wurtzite aluminum nitride, pair made of aluminum-site calcium and aluminum-site boron, charge 0, Cs symmetry, atom: the defect's B, with 3 N as neighbours by r²SCAN → on-site force constant (stiffest axis, with all other atoms held) 36.5 eV/Å², on-site force constant (middle axis, with all other atoms held) 24.6 eV/Å², on-site force constant (softest axis, with all other atoms held) 17.0 eV/Å²
zinc blende Si$_{0.5}$Ge$_{0.5}$ [#216], pair made of an interstitial hydrogen atom and silicon-site carbon, an ordered alloy, charge 0, C3v symmetry, atom: the defect's H, with 1 C as neighbours by r²SCAN → on-site force constant (stiffest axis, with all other atoms held) 25.3 eV/Å², on-site force constant (middle axis, with all other atoms held) 3.10 eV/Å², on-site force constant (softest axis, with all other atoms held) 3.10 eV/Å², harmonic zero-point energy with H less that with D 78 meV
hexagonal lanthanum(III) oxide, lanthanum-site silicon, charge +1, nearly C3v symmetry, atom: the defect's Si, with 4 O as neighbours by r²SCAN → on-site force constant (stiffest axis, with all other atoms held) 43.2 eV/Å², on-site force constant (middle axis, with all other atoms held) 42.7 eV/Å², on-site force constant (softest axis, with all other atoms held) 33.9 eV/Å²
zinc blende indium(III) phosphide [#216], pair made of indium-site silicon and phosphorus-site oxygen, charge 0, Cs symmetry, atom: the defect's O, with 1 Si and 1 In as neighbours by r²SCAN → on-site force constant (stiffest axis, with all other atoms held) 30.5 eV/Å², on-site force constant (middle axis, with all other atoms held) 3.00 eV/Å², on-site force constant (softest axis, with all other atoms held) 2.60 eV/Å²
4H-silicon carbide, pair made of carbon-site sulfur and carbon-site sulfur, 4H polytype, charge 0, Cs symmetry, atom: the defect's S, with 4 Si as neighbours by r²SCAN → on-site force constant (stiffest axis, with all other atoms held) 19.7 eV/Å², on-site force constant (middle axis, with all other atoms held) 18.6 eV/Å², on-site force constant (softest axis, with all other atoms held) 15.6 eV/Å²
rhombohedral perovskite lanthanum aluminum oxide, pair made of an interstitial hydrogen atom and an interstitial hydrogen atom, charge +2, Ci symmetry, atom: the other of the defect's two H, with 1 O and 2 La as neighbours by r²SCAN → on-site force constant (stiffest axis, with all other atoms held) 40.8 eV/Å², on-site force constant (middle axis, with all other atoms held) 4.75 eV/Å², on-site force constant (softest axis, with all other atoms held) 1.84 eV/Å², harmonic zero-point energy with H less that with D 90 meV
h-BN [P63/mmc], N on B's site next to interstitial H, at the measured lattice, charge 0, Cs symmetry, atom: the defect's N, with 2 N as neighbours by r²SCAN → on-site force constant (stiffest axis, with all other atoms held) 31.7 eV/Å², on-site force constant (middle axis, with all other atoms held) 28.3 eV/Å², on-site force constant (softest axis, with all other atoms held) 10.8 eV/Å²
fluorite calcium fluoride, pair made of a fluorine vacancy and fluorine-site oxygen, charge +1, C2v symmetry, atom: the defect's O, with 4 Ca and 4 F as neighbours by r²SCAN → on-site force constant (stiffest axis, with all other atoms held) 9.00 eV/Å², on-site force constant (middle axis, with all other atoms held) 3.36 eV/Å², on-site force constant (softest axis, with all other atoms held) 3.27 eV/Å²
zinc blende ZnTe, pair made of tellurium-site phosphorus and tellurium-site chlorine, charge 0, Cs symmetry, atom: the defect's Cl, with 3 Zn as neighbours by r²SCAN → on-site force constant (stiffest axis, with all other atoms held) 2.22 eV/Å², on-site force constant (middle axis, with all other atoms held) 1.96 eV/Å², on-site force constant (softest axis, with all other atoms held) 1.55 eV/Å²
monoclinic zirconium oxide [#14], pair made of zirconium-site scandium and oxygen-site nitrogen, charge +4, at a 3-fold site of O, C1 symmetry, atom: the defect's N, with 3 O, 1 Sc and 2 Zr as neighbours by r²SCAN (remark: the structure may be metastable in r2SCAN) → on-site force constant (stiffest axis, with all other atoms held) 37.4 eV/Å², on-site force constant (middle axis, with all other atoms held) 28.3 eV/Å², on-site force constant (softest axis, with all other atoms held) 20.1 eV/Å²
diamond-cubic germanium, pair made of substitutional nitrogen and substitutional aluminum, at the measured lattice, charge -2, Cs symmetry, atom: the defect's N, with 1 Al and 2 Ge as neighbours by r²SCAN (remark: the cell may be too small) → on-site force constant (stiffest axis, with all other atoms held) 18.6 eV/Å², on-site force constant (middle axis, with all other atoms held) 16.7 eV/Å², on-site force constant (softest axis, with all other atoms held) 2.48 eV/Å²
ordered Hf$_{0.5}$Zr$_{0.5}$O$_2$ [#7], pair made of zirconium-site yttrium and oxygen-site carbon, polar orthorhombic phase, Hf and Zr in alternate (001) planes, charge +2, at a 4-fold site of O, C1 symmetry, atom: the defect's C, with 2 O, 1 Hf and 2 Zr as neighbours by r²SCAN → on-site force constant (stiffest axis, with all other atoms held) 33.1 eV/Å², on-site force constant (middle axis, with all other atoms held) 29.9 eV/Å², on-site force constant (softest axis, with all other atoms held) 10.8 eV/Å²